Task: estimate the HSE06 on r2SCAN geometries result for an O atom (bonded to 1 In and 2 Zn; 2.65 Å from the defect) at an O vacancy holding two H (charge +2; as one H on metal and a hydroxyl; the missing O was bonded to 2 In and 1 Zn; nearest metals In at 2.0 Å, Zn at 2.5 Å, Zn at 2.8 Å, Zn at 3.7 Å and Ga at 4.0 Å) in low-density a-InGaZnO4 (ρ = 4.75 g/cm³) (remark: such values missed their lab check; a learned potential made the glass; includes a lasting rearrangement of the glass).
Answer: C_Q(¹⁷O) 5.35 MHz

Q: What does r2SCAN meta-GGA give for cobalt on the silicon site (Co_Si) in zinc-blende silicon carbide (global-minimum configuration found for each charge state) (remark: the spin is unsure; not checked against measurements)?
A: The (−/0) thermodynamic transition level above the valence band edge is 1.42 eV, the pressure derivative of the (0/-1) level position above the valence-band maximum is 16 meV/GPa and the pressure coefficient of the energy separation from the (0/-1) level up to the CBM is -19 meV/GPa.

Q: What does B3LYP-D4/C-PCM give for the second transition state in the aqueous oxidation of the Si-Ge bond of SiHF2-GeH3 (a cluster model of SiGe) by HO2⁻ (3 further explicit waters, etchant at 1 mol/L, multistep oxidation; at this point: Ge-O forms, Si-Ge breaks, O-O breaks and H transfer)?
A: The length of the Si–Ge bond to the leaving group is 2.547 angstrom and the modulus of the imaginary frequency ωi is 401 cm-1.

Task: estimate the r2SCAN meta-GGA result for gold on the gallium site (Au_Ga) in wurtzite gallium nitride (global-minimum configuration found for each charge state) (remark: not checked against measurements).
Answer: lowest eigenvalue of the elastic dipole tensor in charge state 0 (positive for lattice expansion) 6.9 eV, intermediate eigenvalue of the elastic dipole tensor in charge state 0 (positive for lattice expansion) 7.6 eV and P1 in the 0 charge state (elastic dipole principal values ordered P1 ≥ P2 ≥ P3, positive for dilatation of the crystal) 14.5 eV

Task: estimate the r2SCAN+rVV10//rev-vdW-DF2 result for the elementary step cyclo[CCH2CHCHCHCH2CH2CH]* → cyclo[CCHCH2CH2CHCHCHCH]* + H* over Si-terminated IrSi(011) (lattice parameters b < a < c) (remark: not checked against measurements).
Answer: ΔE of reaction with adsorbates at infinite separation -0.09 eV

Task: estimate the r2SCAN meta-GGA result for monoclinic Ga2O3 (β phase, C2/m) with a substitutional Mo density of 9.5×10²⁰/cm³ (2.5% of the Ga lattice sites) (periodic array of neutral dopants, site beside 6 O, at the undoped r2SCAN lattice) (remark: not checked against measurements).
Answer: mean linear strain ε_lin if the fixed-cell constraint were released 0.228 %, lattice strain along a if the cell were freed 0.247 %, lattice strain along b if the cell were freed 0.291 %, lattice strain normal to a and b if the cell were freed 0.145 %, dopant lattice expansion coefficient β = (Δa/a)/N 2.39 Å3 and calculated bandgap variation arising from impurity-induced lattice strain alone -0.053 eV

Task: estimate the r2SCAN meta-GGA result for vacant O site near the boundary between non-crystalline SiO2 and non-crystalline InGaZnO4 (0.7 Å into the amorphous InGaZnO4 from interface 2, total charge +1, reaction: H in the O vacancy → the vacancy + H on a nearby anion) (remark: one path at one site in one model; the reactants have a lower arrangement; the products have a lower arrangement; only H's modes are counted; not checked against measurements).
Answer: ZPE correction to Ea,fwd with ordinary hydrogen (protium) -0.086 eV, ZPE correction to the forward barrier (D) -0.061 eV, ΔE_ZPE,rev (H) -0.168 eV, zero-point vibrational energy correction to the reverse activation barrier, deuterium isotope -0.119 eV, change in reaction energy due to zero-point energy, for hydrogen 0.083 eV and reaction ZPE change, products minus reactants, with D 0.059 eV

Q: What does RPBE give for diffusion of the Si self-interstitial along the (114)[1-10] symmetric tilt grain boundary in C11b MoSi2 (remark: not checked against measurements)?
A: The migration activation energy Ea,m parallel to [1-10] is 0.29 eV, the migration activation energy Ea,m parallel to [22-1] is 1.39 eV, the excess migration barrier over bulk for the easiest direction is -0.09 eV and the migration barrier in the easiest direction minus the bulk's, plus the segregation energy is -3.67 eV.

Task: estimate the r2SCAN+rVV10 result for a (100)-cut slab of B1-MgO (Fm-3m) with 6 cationic layers and vacuum on both sides (pristine surface) (remark: not checked against measurements; the k-mesh can miss a band edge).
Answer: EA (bulk band edge, mean of both faces) -0.29 eV

Task: estimate the DFT (PBEsol) result for phosphorus substituted for silicon at the (112)[1-10] symmetrical tilt grain boundary in C11b-structured WSi2 (area per solute atom of 0.82 nm²) (remark: not checked against measurements; the solute relaxes over 1 Å off that site).
Answer: min E_seg vs. substitutional solute in bulk WSi2 (E_seg < 0: segregation favored) -0.82 eV

Task: estimate the HSE06 (partly with r2SCAN force constants) + T-matrix and Boltzmann transport result for tin on the germanium site (Sn_Ge) in rutile germania (charge state 0, orientational average) (remark: the same calculation in r2SCAN missed its lab check).
Answer: defect concentration for a 10% reduction in lattice thermal conductivity at 300 K 7.2e+19 cm^-3

Task: estimate the ωB97X-D3(BJ) result for gaseous Zn(CH2)(CH3).
Answer: dipole moment 0.07 D

Q: What does spin-polarized r2SCAN+rVV10 on geometries relaxed without spin give for a thin-film AlN(0001) capacitor (wurtzite phase, NbO2-terminated SrNbO3(001) electrodes, short-circuited) (8 cation layers thick, cubic perovskite SrNbO3 strained to match the film, single domain with abrupt interfaces) (remark: the same calculation in r2SCAN+rVV10 missed its lab check; the electrode is strained by up to 5.7%; an electrode reconstructed; includes any change in the interface's bonding)?
A: The switching-induced shift of the electron injection barrier (P away from minus toward the electrode) is 0.37 eV.

Task: estimate the r2SCAN+rVV10 result for initially bare monoclinic HfO2(-111), after adsorbing 10.7 HF per nm² (1.31 nm² cell) (remark: a rebuilt layer, which a real surface needn't reach).
Answer: mean Bader charge before the modification, lifted surface Hf bonded to 6 F of the added atoms 2.69 e and mean q_Bader(Hf) after modification, lifted surface Hf bonded to 6 added F atoms 2.88 e

Task: estimate the r2SCAN+rVV10//rev-vdW-DF2 result for the reaction HF* → F* + H* on Mo/N-terminated β-Mo2N(001) (remark: not checked against measurements).
Answer: ΔE of reaction with adsorbates at infinite separation -1.52 eV

Q: What does ωB97M-V//ωB97X-D3(BJ) give for the gas-phase dissociative electron attachment e⁻ + MoCp2Me2 → MoCpMe2⁻ + Cp (remark: not checked against measurements; a ground state's spin is unsure)?
A: The thermodynamic threshold (T = 0 K) is 2.77 eV.

Q: What does r2SCAN meta-GGA give for an O atom (bonded to 1 In, 1 Ga and 2 Zn; 3.41 Å from the defect) at an O vacancy holding one H (charge +1; as H on metal; the missing O was bonded to 1 Ga and 2 Zn; nearest metals Ga at 1.9 Å, Zn at 2.0 Å, Zn at 2.3 Å, In at 3.0 Å and Ga at 3.4 Å) in amorphous InGaZnO_x (In/Ga/Zn molar ratio 5/1/3) (remark: such values missed their lab check; a learned potential made the glass)?
A: The C_Q(¹⁷O) is -4.46 MHz and the EFG asymmetry parameter η is 0.64.

Q: What does one-shot HSE06 on r2SCAN+rVV10 orbitals and geometries give for a free-standing (-111) film of 6 cation layers cut from monoclinic (P21/c) HfO2 (bare, doped with 2 Dy for Hf and 1 O vacancy per 44 Å² cell, dopants in the second cation layer) (remark: not checked against measurements; the k-mesh can miss a band edge; 4f levels left out)?
A: The IP (surface near the dopants) is 7.10 eV, the VBM depth below the far-side vacuum level is 7.16 eV, the electron affinity of the surface near the dopants is 2.03 eV, the surface electron affinity on the side of the slab furthest from the dopant atoms is 2.09 eV and the calculated bandgap energy (counting any surface states) is 5.1 eV.

Task: estimate the HSE06 ΔSCF result for an O atom (bonded to 3 Ga at 1.89 to 2.21 Å and 1 In at 2.19 Å; 6.1 Å into the amorphous InGa3Zn2O8 from the interface) in a stack of amorphous HfO2 on amorphous InGa3Zn2O8 (remark: atoms' shifts narrowly missed their lab check; one small model of the interface).
Answer: O 1s chemical shift from the average binding energy in the bulk-like region of the amorphous InGa3Zn2O8 0.43 eV

Task: estimate the rev-vdW-DF2 result for the Si(CH3)3(N(CH3)2) adsorbate on Mo(110) (remark: this method missed its lab check).
Answer: E_ads (negative if bound) -1.11 eV and formation energy (gas-phase reference states: CH4, NH3, SiH4, H2) 1.10 eV

Task: estimate the optB88-vdW//rev-vdW-DF2 result for the formation of SiH2CH3* and H* from adsorbed SiH3CH3 on (010)-oriented ScSi with Sc/Si surface termination (Miller indices for c < a < b) (remark: the same calculation in rev-vdW-DF2 missed its lab check).
Answer: activation energy (Ea) relative to the adsorbed reactant state 0.20 eV and TS energy vs. gas-phase reactant -0.93 eV

Q: What does harmonic transition-state theory on r2SCAN+rVV10//rev-vdW-DF2 give for the reaction CH3CH2CH* → CH3CH2C* + H* on Ru(10-15) (remark: the same calculation in rev-vdW-DF2 missed its lab check on barriers)?
A: The log10 of the forward rate coefficient in s⁻¹ at 200 °C is 12.5, the log10 of the forward rate coefficient in s⁻¹ at 300 °C is 12.6, the log10 of the forward rate coefficient in s⁻¹ at 400 °C is 12.7 and the log10(k_rev/s⁻¹) at 300 °C, per site at unit coverages is 5.1.

Task: estimate the harmonic transition-state theory on RPBE//rev-vdW-DF2 result for the reaction CH3NC(CH3)(O)NCH3* → Me-amd* + O* on Ir(111) (Me-amd: N,N'-dimethylacetamidinate).
Answer: log10 of the forward rate coefficient in s⁻¹ at 200 °C 8.4, log10 of the forward rate coefficient in s⁻¹ at 300 °C 9.2, log10 of the forward rate coefficient in s⁻¹ at 400 °C 9.7 and log10(k_rev/s⁻¹) at 300 °C, per site at unit coverages 0.3

Q: What does ωB97M-V//ωB97X-D3(BJ) give for gaseous IrI2 (name: iridium diiodide) (remark: not checked against measurements; a ground state's spin is unsure)?
A: The adiabatic ionisation energy is 9.14 eV.